DFT results

When the Σ73 (981)[-111] symmetric tilt grain boundary in fcc Ir is calculated with LAK + Landauer transport (remark: the same calculation in r2SCAN missed its lab check; a lower structure may exist), the specific resistance is 0.401 fΩ m², the mean electron reflection probability is 44.3 % and the Landauer conductance per area is 1.105 ×10¹⁵ S/m².
When the reaction Mo((CH3)3CN)2(N(CH3)2)2* → Mo((CH3)3CN)(N(CH3)2)2* + (CH3)3CN* on Mo(110) precovered with 1.1 (CH3)3CN per nm² (surface cell area 1.75 nm²) is calculated with optB88-vdW//rev-vdW-DF2 (remark: the same calculation in rev-vdW-DF2 missed its lab check on clean surfaces' barriers; an adsorbed state may be short-lived; only an estimate, as no saddle converged), the activation barrier from the adsorbed reactant is 0.58 eV.
We ran rev-vdW-DF2 on the dissociation of adsorbed CH3NC(CH3)(O)NCH3 into adsorbed N,N'-dimethylacetamidinate and O on Rh(111) (Me-amd: N,N'-dimethylacetamidinate) and found that its C-O distance in the transition state (breaking bond) is 1.62 Å, its magnitude of the transition state's imaginary frequency (rigid slab) is 227 cm-1, its net Bader charge on the adsorbate in the transition state is -0.86 e and its zero-point correction to the forward barrier is -0.04 eV.
We ran r²SCAN ΔSCF on r²SCAN+rVV10 geometries on a C atom (in a molecule with no bond to the surface; bonded to 3 H and C; one of 3 alike) of intact adsorbed NEt3 on OH-terminated α-cristobalite SiO2(101) bearing 4.9 single Si–OH groups per square nanometer (adsorbate coverage of 0.61 per nm²) (remark: not checked against measurements) and found that its core-level C 1s binding-energy shift (relative to C bonded to 3 H and C in gaseous NEt3) is 0.03 eV, its initial-state part of the C 1s shift (relative to C bonded to 3 H and C in gaseous NEt3) is 0.75 eV and its final-state (screening) part of the C 1s shift (relative to C bonded to 3 H and C in gaseous NEt3) is -0.72 eV.
We ran r²SCAN+rVV10 on polar orthorhombic HfO2 (No. 29) with Y on 6.25% of cation sites, filling adjacent cation planes perpendicular to the b axis one after another, and compensating vacancies on 1.56% of O sites (zero stress, Hf30Y2O63 supercell, homogeneous polarization switching via the tetragonal phase) (remark: not checked against measurements) and found that its switching barrier is 63.5 meV per formula unit and its energy of the reversed state relative to the start, with the dopants left in place is 8.1 meV per formula unit.
When rutile-phase TiO2 with 1 substitutional Si on the Ti sublattice per 8-formula-unit supercell (P1 structure, (101) film constrained to the SnO2 lattice, directions refer to the ideal rutile unit cell) is calculated with GGA-PBEsol (remark: not checked against measurements; undoped rutile TiO2 comes out much too soft; includes local shifts around the defects), the mean polar displacement of Ti along a is 0.035 Å, the mean polar displacement of Ti along b is 0.008 Å and the mean polar displacement of Ti along c is 0.003 Å.
When the gas-phase reaction MoCl5(PMe3) → MoCl5 + PMe3 is calculated with ωB97M-V//PBE0-D3(BJ) (remark: this method missed its lab check), the bond dissociation enthalpy at 298 K is 138.7 kJ/mol, the Gibbs energy of reaction at 298 K and 1 bar is 90 kJ/mol, the Gibbs energy of reaction at 500 K and 1 bar is 56 kJ/mol and the Gibbs energy of reaction at 700 K and 1 bar is 22 kJ/mol.
When an ordered substitutional alloy with Be occupying 1/8 of the Ga sites in GaAs (F-43m) (neutral Ga7BeAs8 supercell, space group F-43m, uniaxial tension along [111], all other stress components relaxed) is calculated with r²SCAN, the volume change (at 1% tensile strain) is 0.6 %, the volume change (at 2.5% tensile strain) is 1.4 %, the volume change (at 5% tensile strain) is 2.9 %, the volume change (at 7.5% tensile strain) is 4.5 %, the volume change (at 10% tensile strain) is 6.4 % and the volume change (at 12.5% tensile strain) is 8.4 %.
When a free pair of neutral sulfur and xenon atoms (lowest unrestricted SCF solution located) is calculated with scalar-relativistic r²SCAN, the net number of unpaired spins (0.7 Å apart) is 4, the net number of unpaired spins (0.8 Å apart) is 4, the net number of unpaired spins (0.9 Å apart) is 4, the net number of unpaired spins (1 Å apart) is 0.00, the net number of unpaired spins (1.1 Å apart) is 0.00 and the net number of unpaired spins (1.2 Å apart) is 0.00.
When the V_{Si}–V_{C} center in β-SiC (most stable configuration of each charge state) is calculated with DD-r²SCAN (remark: not checked against measurements), the lowest principal value of the elastic dipole (positive if it expands the crystal) (charge 0) is -5.6 eV, the middle principal value of the elastic dipole (positive if it expands the crystal) (charge 0) is -5.6 eV and the highest principal value of the elastic dipole (positive if it expands the crystal) (charge 0) is 5.5 eV.
We ran r²SCAN on an O atom (bonded to 2 Ga and 2 Zn at 1.89 to 2.13 Å) in amorphous InGaZnO4 (cooled at 3 K/ps) (defect-free, quenched sample 3) (remark: such values missed their lab check; a learned potential made the glass) and found that its quadrupole coupling C_Q of ¹⁷O is 2.46 MHz and its field-gradient asymmetry η is 0.71.
When interstitial H in amorphous In-Ga-Zn oxide (In:Ga:Zn = 4:1:1) is calculated with r²SCAN (remark: a learned potential made the glass; not checked against measurements), the standard deviation over sites of the lowest single-hop barrier (charge +1, the proton moves to another O) is 0.16 eV.